How well do first-principles methods describe CsCl-type RhSi?

Density. Calculations give 8.46 g/cm³ with r²SCAN and 8.5 g/cm³ with GGA-PBEsol. In the lab it is 8.4 g/cm³ (B2, X-ray density).